When FeMnNiPt [Imm2] is calculated with DFT (LDA), the net magnetic moment μ is 0.00 μ_B/atom.

We ran HSE12 on In₂NiO₆Sn [R3] and found that its net magnetic moment μ is 0.20 μ_B/atom.

We ran MS1 on K2MnI6 [Fm-3m] and found that its net magnetic moment μ is 0.33 μ_B/atom.

When CaGe₂MnRu [I4̄m2] (spins parallel) is calculated with WC, the net magnetic moment μ is 0.51 μ_B/atom.